Calculated properties

Task: estimate the DFT (r2SCAN) result for orthorhombic MgCu$_3$O$_4$ (magnesium copper oxide) (No. 65) (remark: doubtful: the cell's symmetry or starting geometry may have kept it from a lower structure).
Answer: mean interatomic distance between copper and its 6 nearest neighbouring atoms 2.179 Å

Task: estimate the DFT (r2SCAN) result for orthorhombic intermetallic Y$_3$CuPd$_3$Ga$_4$ (No. 44).
Answer: mean interatomic distance between copper and its 6 nearest neighbouring atoms 2.782 Å